| Compound | Symmetry | Case | Functional | Electronic DOS in a window of about ±0.4 eV centered on the Fermi energy [states/eV per atom] |
|---|---|---|---|---|
| 6R-tantalum(IV) sulfide | R3m | Ge-on-Ta substitution (site 2 of 2), 1 in every 8 substituted | r2SCAN+rVV10 | 0.381 |
| PdNiAuIn2 | P3m1 | - | HSE12 | 0.328 |